At the DFT-r2SCAN level, ZrGe (space group Cmcm, orthorhombic) shows a formation enthalpy of -0.86 eV per atom.

According to DFT-r2SCAN, Ag$_{3}$InGeO$_{5}$ (space group P-1, triclinic) has a formation enthalpy of -1.05 eV per atom.

At the r2SCAN+U level, SrMnGeO$_{5}$ (space group C2/c, monoclinic) shows a formation enthalpy of -2.31 eV per atom.

According to DFT-r2SCAN, SrRuO$_{3}$ (space group P6$_{3}$/mmc, hexagonal) has a formation enthalpy of -2.01 eV per atom.

At the r2SCAN+U level, Ga$_{3}$TiO$_{6}$ (space group Cmcm, orthorhombic) shows a formation enthalpy of -2.43 eV per atom.

At the r2SCAN+rVV10 level, LiH (space group F-43m) shows a formation enthalpy of -0.42 eV per atom. In the lab, LiH (cubic, Fm-3m) shows a formation enthalpy of -90 kJ/mol, or -0.466 eV/atom.

At the DFT-r2SCAN level, Sr$_{3}$YScAs$_{4}$ (space group P2$_{1}$/m, monoclinic) shows a formation enthalpy of -1.48 eV per atom.

At the DFT-r2SCAN level, SrGaSn$_{5}$ (space group Cm, monoclinic) shows a formation enthalpy of -0.23 eV per atom.